When ordered Zn₀.₂₅Cd₀.₇₅Cl₁.₅Br₀.₅ [P3m1, trigonal] is calculated with PBE+D3(BJ), the CBM effective mass is 0.34 m_e.
When a (10-10) slab of NiAs-type titanium(II) sulfide (thickness t = 8.3 Å) is calculated with LDA, the workfunction is 4.2 eV.
We ran r²SCAN on FeCoB [Fmmm] and found that its D(E) averaged from about 0.2 eV below to about 0.2 eV above E_F is 0.534 states/eV per atom, its DOS spin polarization near E_F is -52.85 % and its max. atomic spin moment m_s is 2.320 Bohr magnetons.
When Cs2TeSe2 [Cmc21] is calculated with PBE, the volume is 41 Å³ per atom.